Simulation summary

r²SCAN run on Ga_Zr substitutional defect in amorphous ZrB₂, mean value over the sites sampled (remark: a learned potential made the glass) finished: Bader charge of Ga = 0.26 e, Bader atomic volume of Ga = 14.9 Å3, local magnetic moment of Ga = 0 μB, distance between Ga and the closest atom = 2.26 Å